First-principles data

A sheet of tetradymite-type Bi2Te2Se (R-3m) (3 layers) was studied in vdW-DF2, where its cleavage energy E_cl equals 0.25 J m-2. Within PBE+D3(BJ), a sheet of Sn3S2Se4 (R3) (2 layers) is found to have a cleavage energy E_cl of 0.36 J m-2. Within CHGNet 0.3.0+D3(BJ) (machine-learned potential), a sheet of CaCdBr4 (C2/m) (2 layers) is found to have a cleavage energy E_cl of 0.17 J m-2. Within DFT-LDA, a two-dimensional crystal of rhombohedral carbon (C) (R-3m, no. 166) (4 ML) is found to have a cleavage energy E_cl of 0.17 J m-2. Within MACE-MPA-0+D3(BJ) (machine-learned potential), a two-dimensional crystal of rhombohedral BiSbSeTe2 (R3m, no. 160) (1-layer) is found to have a cleavage energy E_cl of 0.45 J m-2. Within PET-OMat-S+D3(BJ) (machine-learned potential), a two-dimensional crystal of rhombohedral antimony tritelluride (Sb2Te3) (R-3m, no. 166) (3 ML) is found to have a cleavage energy E_cl of 0.39 J m-2. Within rev-vdW-DF2, a two-dimensional crystal of trigonal BiNbCl (P3m1, no. 156) (2 ML) is found to have a cleavage energy E_cl of 0.35 J m-2. Within PBE+D3(BJ), a sheet of ZrSSe (R3m) (1 layer) is found to have a cleavage energy E_cl of 0.42 J m-2. Within PET-OMAD-S+D3(BJ) (machine-learned potential), a two-dimensional crystal of monoclinic ZrHfS2Se2 (Cm, no. 8) (1-layer) is found to have a cleavage energy E_cl of 0.70 J m-2. A two-dimensional crystal of orthorhombic MoWSe2Te2 (Pmn2_1, no. 31) (2 ML) was studied in PET-OMat-S+D3(BJ) (machine-learned potential), where its cleavage energy E_cl equals 0.52 J m-2. Within PET-OMat-S+D3(BJ) (machine-learned potential), a two-dimensional crystal of rhombohedral cadmium(II) chloride (CdCl2) (R-3m, no. 166) (1-layer) is found to have a cleavage energy E_cl of 0.19 J m-2. A two-dimensional crystal of 4H-tin(IV) sulfide (P6_3mc, no. 186) (1-layer) was studied in DFT-LDA, where its cleavage energy E_cl equals 0.22 J m-2. A sheet of rhombohedral Sb2Se3 (R-3m) (1 layer) was studied in r2SCAN+D3(BJ), where its cleavage energy E_cl equals 0.33 J m-2. Within rVV10, a two-dimensional crystal of monoclinic MoWTe4 (Cm, no. 8) (2 ML) is found to have a cleavage energy E_cl of 0.46 J m-2. Within PET-OMat-S+D3(BJ) (machine-learned potential), a two-dimensional crystal of trigonal beryllium dichloride (BeCl2) (P-3m1, no. 164) (1-layer) is found to have a cleavage energy E_cl of 0.22 J m-2. A two-dimensional crystal of α-germanium(II) sulfide (2 ML) was studied in rev-vdW-DF2, where its cleavage energy E_cl equals 0.54 J m-2.